Computed values

Q: What does r2SCAN+rVV10 give for tetrakis(ethylmethylamido)hafnium adsorbed on a full inhibitor layer of ethanol (bound by EtOH → C2H5O* + ½ H2; 5.7 per nm²) on bare (0001) face of ruthenium (cell footprint 1.57 nm²) (remark: not checked against measurements)?
A: The molecular adsorption energy (negative if bound) is -0.71 eV.

Task: estimate the PBEsol on rescaled r2SCAN geometries result for a single N atom inserted into amorphous WN (averaged over supercells, no ZPE correction) (remark: not checked against measurements; a cell of the glass isn't fully settled; a saddle's energy may be too low, if the glass itself settled; one hop may have a higher saddle; leaves out a cell with no converged saddle; exchange with the host's own atoms wasn't searched, and may be easier; for H in metallic glasses such barriers are mostly above the measured ones; a learned potential made the glass).
Answer: activation energy of permeation (per atom, from N2 gas) 1.70 eV and activation energy of diffusion 2.37 eV

Task: estimate the r2SCAN+rVV10//rev-vdW-DF2 result for the decomposition of adsorbed SiCl to Cl and Si adatoms over silicon-terminated PtSi(011) (lattice constants ordered b < a < c) (remark: not checked against measurements).
Answer: reaction energy (each species adsorbed separately) -0.47 eV

Q: What does r2SCAN+rVV10 give for one H2 molecule in a-SiO2 after densification (site of lowest insertion energy in one supercell, nearest atom of the unperturbed glass 3 Å from its center, tightest contact H–O 2.84 Å, thermal motion neglected) (remark: the glass is a bond-switching model)?
A: The Bader charge of the molecule is 0.01 e, the bond length in the molecule is 0.746 Å, the largest displacement of an atom of the glass is 0.02 Å and the strain energy of the glass is 0.00 eV.

Q: What does optB88-vdW//r2SCAN+rVV10 give for the reaction Ru(acac)2(CO)2 → Ru(acac)(CO)2* + acac* (Ru(acac)2(CO)2 = bis(acetylacetonato)dicarbonylruthenium) on amorphous Ta2O5 surface bearing 4.7 OH groups per nm² (cell footprint 1.27 nm²) (remark: r2SCAN+rVV10 missed its lab check on barriers; crowded by its periodic images; from a constrained structure, not a true saddle; one patch of a glass that a learned potential made; the slab has a lower form)?
A: The activation barrier (from the adsorbed state) is 2.05 eV.

Q: What does r2SCAN ΔSCF give for amorphous Ga-Zn-O with Ga:Zn = 1:2 (pristine structure from quench run 1) (remark: such values missed their lab check; a learned potential made the glass)?
A: The change in the mean binding-energy difference O 1s less Ga 2p (relative to crystalline β-Ga2O3) is -0.09 eV and the change in the mean binding-energy difference O 1s less Zn 2p (relative to crystalline ZnO) is -0.19 eV.

Q: What does transition-state theory on HSE06-D3(BJ)//r2SCAN+rVV10 give for the reaction Ge2H5* → GeH2* + GeH3* (decomposition of an adsorbed fragment; the group's GeH3 moves to a surface Si atom that is bonded to its site, and its Ge atom bonds to a surface Si atom that is bonded to its site) at neighbouring atoms of two dimers in one row (Si-Ge2H5 and Si-H) on otherwise clean Si(001)-2×1 (2.36 nm² cell) (remark: r2SCAN+rVV10 missed its lab check on barriers; a state with two lone dangling bonds may have a lower, spin-polarized form)?
A: The log10 of the rate constant of crossing the barrier in s⁻¹ (400 °C) is 9.1, the log10 of the rate constant of crossing the barrier in s⁻¹ (600 °C) is 9.9, the log10 of the rate constant of crossing the barrier in s⁻¹ (800 °C) is 10.4 and the log10 of the rate constant of crossing the barrier in s⁻¹ (1000 °C) is 10.7.

Q: What does DFT-r2SCAN give for a Zn atom (neighbours O at 1.91, 1.98, 1.98 and 2.09 Å; nearest metal Zn at 2.98 Å; 2.79 Å from the defect) at interstitial H (charge +1; as a hydroxyl; nearest metals In at 2.4 Å, In at 2.7 Å, Zn at 2.8 Å, Ga at 2.8 Å and In at 2.9 Å) in amorphous InGaZnO4 (remark: such values missed their lab check; a learned potential made the glass)?
A: The quadrupole coupling C_Q of ⁶⁷Zn is -24.7 MHz and the field-gradient asymmetry η is 0.40.

Task: estimate the r2SCAN on r2SCAN+rVV10 geometries result for an O atom (in C5H7O2; bonded to C, and to Al of the surface; O-C 1.41 Å, O-surface Al 1.76 Å) of reacted acetylacetone (enol) (split into C5H7O2 (on Al and N) and H (on N)) on bare AlN (10-10) substrate (coverage 1.08 × 10¹⁴ cm⁻²) (remark: other products may be lower).
Answer: Bader charge of O (ground state) -1.39 e, Bader charge of O (with the core hole, counting its charge) -0.78 e and adsorbate's gain of Bader electrons with the core hole (which overstates the charge transfer) 0.26

Task: estimate the B2GP-PLYP-D3(BJ)//ωB97X-D3(BJ) result for the gas-phase dissociative ionization e⁻ + SbMe2(SMe) → SbMe(SMe)⁺ + CH3 + 2 e⁻ (remark: not checked against measurements).
Answer: thermochemical threshold energy at 0 K 9.29 eV

Task: estimate the DFT-r2SCAN result for an O atom (bonded to 3 In; to 4 In without the defect; 2.68 Å from the defect) at interstitial H (charge -1; as a hydroxyl; nearest metals In at 2.4 Å, In at 2.7 Å, In at 2.7 Å, In at 2.7 Å and In at 2.8 Å) in amorphous In-Zn-O with In:Zn = 5:1 (remark: such values missed their lab check; a learned potential made the glass; it may ionize in a larger cell; metals trap two of the electrons, and in HSE06 such forms are almost never as stable as charge +1).
Answer: quadrupole coupling C_Q of ¹⁷O 4.11 MHz and field-gradient asymmetry η 0.11

Q: What does PBEsol + a wind-force scattering model give for the jump of one host Si atom into a neighboring Si vacancy in TiSi2 (space group Fddd) (2.67 Å jump with fractional vector 0, 0.32, 0, with a the shortest axis and c the longest) (remark: the same calculation in r2SCAN missed its lab check; its sign is often wrong in transition metals)?
A: The electron-wind coefficient K, the wind's effective charge times the resistivity (negative if pushed along the electron flow) (current along the jump) is -91 μΩ cm.

Q: What does harmonic transition-state theory on r2SCAN+rVV10//rev-vdW-DF2 give for the reaction SiBr3Cl* → SiBr3* + Cl* on Si-terminated Mo3Si(110) (remark: the same calculation in rev-vdW-DF2 missed its lab check on barriers; DFT didn't follow the whole path)?
A: The log10 of the forward rate constant in s⁻¹ (200 °C) is 9.3, the log10 of the forward rate constant in s⁻¹ (300 °C) is 9.9, the log10 of the forward rate constant in s⁻¹ (400 °C) is 10.2, the log10 of the backward rate constant in s⁻¹ (300 °C, per site at unit coverages) is -1.3 and the log10 of the reaction probability per collision from the gas (300 °C) is -1.7.

Q: What does ωB97M-V/SMD//B3LYP-D4 with no outer waters give for [In(C5H5N)(H2O)5]3+ in water (octahedral, singlet, ligand bound by 1 ring N; ligand, in any protonation state: pyridine)?
A: The HOMO energy is -10.319 eV, the LUMO energy (may be a diffuse state) is -0.147 eV, the continuum solvation energy is -1793.7 kJ/mol and the dipole moment (about the center of mass) is 12.87 D.

Q: What does scalar-relativistic r2SCAN give for an isolated pair of neutral Mn and Ge atoms (lowest electronic state found)?
A: The highest occupied orbital energy (2 Å apart) is -5.01 eV and the highest occupied orbital energy (2.2 Å apart) is -4.91 eV.

Q: What does r2SCAN with semicore states give for an In atom (bonded to 5 O at 2.05 to 2.28 Å) in amorphous In-Ga-Zn oxide (In:Ga:Zn = 5:1:3) (defect-free, quenched sample 3) (remark: such values missed their lab check, which had only other elements; a learned potential made the glass)?
A: The quadrupole coupling C_Q of ¹¹⁵In is -100 MHz.

Task: estimate the LAK on r2SCAN geometries result for a Zn atom (bonded to 5 O at 1.98 to 2.38 Å) in In-Ga-Zn oxide (amorphous, 5:1:6 metal atomic ratio) (pristine structure from quench run 1) (remark: such values missed their lab check; a learned potential made the glass).
Answer: quadrupole coupling C_Q of ⁶⁷Zn 18.9 MHz

Q: What does DFT-HSE06 give for the aluminum-vacancy pair (Al_Hf–V_O) in ordered Hf0.5Zr0.5O2 (space group Pc, no. 7) (ordered alloy, lowest-energy configuration for each charge state) (remark: not checked against measurements)?
A: The relaxation volume (charge +1, Fermi level at the valence band top) is -0.1 Å³, the relaxation volume (charge +1, Fermi level at the conduction band bottom) is 1.7 Å³, the slope of the formation energy with tensile biaxial strain in the (001) plane (charge +1, Fermi level at the valence band top) is 25 meV/% and the slope of the formation energy with tensile strain under uniaxial stress along [100] (charge +1, Fermi level at the valence band top) is -20 meV/%.

Task: estimate the r2SCAN+rVV10//rev-vdW-DF2 result for SiH4* → SiH3* + H* on Mo(110) precovered with 2.9 (CH3)3CN/nm² (1.75 nm² of surface per periodic cell) (remark: the same calculation in rev-vdW-DF2 missed its lab check on clean surfaces' barriers; the clean surface's cell may differ in width; the clean surface's value is doubtful).
Answer: energy of the transition state less that on the clean surface, both relative to the gas 0.29 eV

Q: What does ωB97M-V/SMD//B3LYP-D4 give for aqueous-phase scission of the silicon–oxygen bond in Si(OH)2F-OSiH3 (a molecular model for SiO2) by the OH⁻ ion (microsolvated by 3 extra waters, 1 mol/L etchant, associative route) (remark: this method missed its lab check)?
A: The Gibbs energy barrier at 25 °C (largest rise from the reactants or any minimum reached first) is 53.9 kJ/mol, the log10 of the Eyring rate per bond in s⁻¹ (25 °C, 1 mol/L of etchant) is 3.3 and the log10 of the second-order Eyring rate constant per bond in L mol⁻¹ s⁻¹ (25 °C, dilute limit) is 8.1.

Task: estimate the r2SCAN + Landauer transport result for the asymmetric 51.7° grain boundary (6 -8 5)/(2 0 -1) (Σ25) in fcc Cu (remark: this method missed its lab check).
Answer: specific resistance 0.189 fΩ m², mean electron reflection probability (incident from the (6 -8 5) grain) 16.3 %, mean electron reflection probability (incident from the (2 0 -1) grain) 19.1 % and Landauer conductance per area 0.9364 ×10¹⁵ S/m²

Task: estimate the HSE06 on r2SCAN geometries result for an O atom (bonded to 4 In; 3.23 Å from the defect) at an O vacancy (charge +2; the missing O was bonded to 2 In, 1 Ga and 1 Zn; nearest metals Zn at 2.0 Å, In at 2.3 Å, In at 2.4 Å, Ga at 2.5 Å and Ga at 2.7 Å) in amorphous In-Ga-Zn oxide (In:Ga:Zn = 4:2:3) (remark: such values missed their lab check; a learned potential made the glass).
Answer: quadrupole coupling C_Q of ¹⁷O 3.70 MHz

Task: estimate the PBE0-D3(BJ)//ωB97X-D3(BJ) result for the gas-phase dissociation ZnH(hmds) → Zn(hmds) + H (hmds: bis(trimethylsilyl)amido) (remark: not checked against measurements).
Answer: bond dissociation energy at 0 K 3.35 eV

Q: What does PBEsol on r2SCAN geometries give for substitutional Zr solute on the W site at a coherent (112) twin boundary in W (wolfram) (space group Im-3m, no. 229) (remark: not checked against measurements)?
A: The segregation energy (on the site nearest the fault plane, negative if bound) is -0.048 eV.

Q: What does DFT-PBEsol give for substitutional zirconium in fcc elemental rhodium (remark: this method missed its lab check)?
A: The relaxation volume is 5.9 Å³, the slope of the formation energy with tensile biaxial strain in the (111) plane is -162 meV/% and the slope of the formation energy with tensile strain under uniaxial stress along [100] is -43 meV/%.

Q: What does rev-vdW-DF2 give for the reaction Ti(CH3NCH2)(N(CH3)2)Cl2* → Ti(N(CH3)2)Cl2* + CH3NCH2* on Al-terminated Al3Ti(110)?
A: The Ti-N distance in the transition state (breaking bond) is 3.41 Å, the magnitude of the transition state's imaginary frequency (rigid slab) is 58 cm-1, the net Bader charge on the adsorbate in the transition state is -2.22 e and the zero-point correction to the forward barrier is -0.04 eV.

Q: What does DFT-PBEsol give for interstitial C at the coincidence interface of NiAl(110) with Si-terminated 3C-SiC(111) (one solute atom per 1.16 nm², matched at 10:14 surface cells, rotated by 10.9°, SiC strained by 1.4% and -0.6%) (remark: the same calculation in r2SCAN missed its lab check; an idealized interface, with no sites tried inside the SiC; includes a transfer of charge that parted faces wouldn't have)?
A: The Rice-Wang change in the work of separation per solute atom (negative if embrittling) (solute on the SiC fracture surface) is -0.70 eV.

Q: What does DFT-r2SCAN give for a nitrogen interstitial in B4 zinc monoxide?
A: The distance from the N atom to its nearest neighbour, O (charge +1) is 1.27 Å and the distance from the N atom to its nearest neighbour, O (charge 0) is 1.37 Å.

Task: estimate the transition-state theory on ωB97M-V//r2SCAN+rVV10 result for the reaction O-H* + MoO2Cl2 → O-MoO2Cl* + HCl at a full inhibitor layer of hexafluoroacetylacetone (enol) (bound by Hhfac + OH* → C5HO2F6* + H2O; 2.7 per nm²), less one molecule per cell, on amorphous Al2O3 with 7.2 OH per nm² (1.11 nm² cell, gas at 10 Pa) (remark: not checked against measurements; one patch of a glass that a learned potential made; the slab has a lower form; with estimated vibrations).
Answer: log10 of the net rate per site in s⁻¹, ignoring competing reactions (250 °C) -2.4, log10 of the net rate per site in s⁻¹, ignoring competing reactions (400 °C) -2.5 and log10 of the net rate per site in s⁻¹, ignoring competing reactions (550 °C) -2.5

Q: What does PBEsol on HSE06 geometries give for an oxygen divacancy (V_O–V_O) in o-hafnium(IV) oxide (space group Pca2_1, no. 29) (charge +1, spin 1/2, on the O site with 3 Hf at a mean 2.10 Å and the O site with 4 Hf at a mean 2.18 Å, about C1 symmetry, nucleus: O with 4 Hf at 2.12 to 2.29 Å, 2.12 Å from the atom with the most spin) (remark: the electron may be partly the host's own)?
A: The isotropic ¹⁷O hyperfine coupling a is -9.22 MHz, the axial ¹⁷O hyperfine coupling b (A∥ = a + 2b) is -1.71 MHz, the quadrupole coupling eQVzz/h of ¹⁷O is -1.14 MHz and the net spin on the atom (in its Voronoi cell) is 0.012 electrons.

Task: estimate the HSE06 ΔSCF on r2SCAN+rVV10 geometries result for a Ti atom (in C4H14N3Ti; bonded to 3 N, and to N of the surface) of the adsorbed product of the step N-Ti(NMe2)3* + NH3 → N-Ti(NH2)(NMe2)2* + HNMe2 (earlier: Ti(NMe2)4 binds at N-H and loses NMe2 as HNMe2) on β-Si3N4 (0001) with surface densities of 6.0 nm⁻² for NH2 and 6.0 nm⁻² for NH (coverage 0.67 × 10¹⁴ cm⁻²) (remark: not checked against measurements; the product may have lower forms; less sure, as electrons probably drifted into a level that the hole pulls down; less sure for a transition metal in a compound).
Answer: core-level Ti 2p3/2 binding-energy shift (relative to Ti bonded to 4 N in gaseous Ti(NMe2)4) -0.55 eV

Task: estimate the DFT-HSE06 result for a carbon interstitial in diamond-cubic germanium (space group Fd-3m, no. 227) (ground-state configuration in each charge state).
Answer: change in formation energy at a hydrostatic volume change of -1.5% (charge +1, Fermi level at the valence band top) 98 meV, change in formation energy at a hydrostatic volume change of +1.5% (charge +1, Fermi level at the valence band top) -95 meV, change in formation energy at -2% biaxial strain in the (001) plane in the most favourable orientation (charge +1, Fermi level at the valence band top) -18 meV, change in formation energy at +2% biaxial strain in the (001) plane in the most favourable orientation (charge +1, Fermi level at the valence band top) -134 meV, change in formation energy at -1% strain under uniaxial stress along [110] in the most favourable orientation (charge +1, Fermi level at the valence band top) -10 meV and change in formation energy at +1% strain under uniaxial stress along [110] in the most favourable orientation (charge +1, Fermi level at the valence band top) -34 meV